According to PBE, LiMg4B3N6 (Im-3m) has a net spin moment of 0.00 μB per atom.
According to r2SCAN+U, iron antimonate (Pmn2_1) has a net spin moment of 0.00 μB per atom.
At the r²SCAN level, InSBr (P21/m) shows a net spin moment of 0.00 μB per atom.
At the r²SCAN level, LaCu3O4 (Pm-3n) shows a net spin moment of 0.00 μB per atom.
At the r2SCAN+rVV10 level, Lu2HgSe4 (Fd-3m) shows a net spin moment of 0.00 μB per atom.
According to r²SCAN, Li2BaSrP2 (P-3m1) has a net spin moment of 0.00 μB per atom.
At the r2SCAN+U level, NiCo2TiO5 (P1) shows a net spin moment of 0.67 μB per atom.
At the r2SCAN+rVV10 level, Mg8O7(OH)2 (P-1) shows a net spin moment of 0.00 μB per atom.